DFT results

With PBEsol, we obtain for the (110) orthorhombic In₂PSb surface (Amm2, No. 38) (d_slab = 9.1 Å) an average distance from each atom to its closest neighbor of 2.699 Å, a distance between the top and bottom atomic planes of the slab of 8.791 Å and a shortest interatomic distance of 2.519 Å.
Calculations on the (101) tetragonal TiRu₅Si₄ surface (P4/mmm, No. 123) (d_slab = 11.5 Å) with r2SCAN yield an average distance from each atom to its closest neighbor of 2.439 Å, a distance between the top and bottom atomic planes of the slab of 10.71 Å and a shortest interatomic distance of 2.352 Å.
With HSE06, we obtain for the (100) orthorhombic KCaClBr₂ surface (Cmcm, No. 63) (d_slab = 8.4 Å) an average distance from each atom to its closest neighbor of 2.835 Å, a distance between the top and bottom atomic planes of the slab of 7.476 Å and a shortest interatomic distance of 2.729 Å.
With HSE06, we obtain for the (112̄0) trigonal RbScHgBr₆ surface (P312, No. 149) (d_slab = 7.1 Å) an average distance from each atom to its closest neighbor of 2.652 Å, a distance between the top and bottom atomic planes of the slab of 6.643 Å and a shortest interatomic distance of 2.471 Å.
Calculations on the (001) orthorhombic KLiCu₂Cl₄ surface (I222, No. 23) (d_slab = 4.0 Å) with HSE06 yield an average distance from each atom to its closest neighbor of 2.317 Å, a distance between the top and bottom atomic planes of the slab of 2.645 Å and a shortest interatomic distance of 2.144 Å.
Calculations on the (110) monoclinic Pb₂Ti₃O₈ surface (C2/m, No. 12) (d_slab = 10.6 Å) with HSE06 yield an average distance from each atom to its closest neighbor of 1.928 Å, a distance between the top and bottom atomic planes of the slab of 8.707 Å and a shortest interatomic distance of 1.725 Å.
Calculations on the (10-10) surface of BaCrS3 (P63/mmc) (5.7 Å film) with PBEsol yield an average distance from each atom to its closest neighbor of 2.478 Å, a distance between the top and bottom atomic planes of the slab of 3.702 Å and a shortest interatomic distance of 2.303 Å.
Calculations on the (100) surface of HgS (Pmmn) (8.4 Å film) with HSE06 yield an average distance from each atom to its closest neighbor of 2.487 Å, a distance between the top and bottom atomic planes of the slab of 6.770 Å and a shortest interatomic distance of 2.454 Å.
Calculations on the (100) tetragonal YGeS surface (P4/nmm, No. 129) (d_slab = 11.2 Å) with r2SCAN yield an average distance from each atom to its closest neighbor of 2.621 Å, a distance between the top and bottom atomic planes of the slab of 9.919 Å and a shortest interatomic distance of 2.509 Å.
With PBEsol, we obtain for a film with its surfaces parallel to the (101̄0) planes of Y₃PTe₂ (film thickness ~11 Å, plane indexed on the ordered lattice, Se replacing the outermost Te atoms) an average distance from each atom to its closest neighbor of 2.786 Å, a vertical distance between the top and bottom atoms of 9.287 Å and a distance from a substituted site to the nearest host atom in the film of 2.709 Å.
Calculations on a film with its surfaces parallel to the (0001) planes of BaPb₃ (around 14 angstroms thick, outermost lead swapped out for tin) with PBEsol yield an average distance from each atom to its closest neighbor of 3.279 Å, a vertical distance between the top and bottom atoms of 11.15 Å and a distance from a substituted site to the nearest host atom in the film of 3.232 Å.
Calculations on the (010) orthorhombic InTiF₅ surface (Imm2, No. 44) (d_slab = 4.5 Å) with PBEsol yield an average distance from each atom to its closest neighbor of 1.937 Å, a distance between the top and bottom atomic planes of the slab of 3.558 Å and a shortest interatomic distance of 1.791 Å.